Calculated properties

SiHCl$_3$ adsorbed at the bare (100) facet of TiN (molecularly adsorbed at 0.86 per nm²) was studied in r2SCAN+rVV10 (remark: at best metastable, as a reacted form is lower in r2SCAN+rVV10), where its shortest bond from adsorbate Cl to surface Ti equals 2.58 Å, its shortest bond from adsorbate H to surface Ti equals 2.16 Å, its shortest bond from adsorbate Si to surface N equals 1.72 Å, its largest change in Si-Cl bond length on adsorption equals 0.237 Å and its largest change in Si-H bond length on adsorption equals 0.073 Å.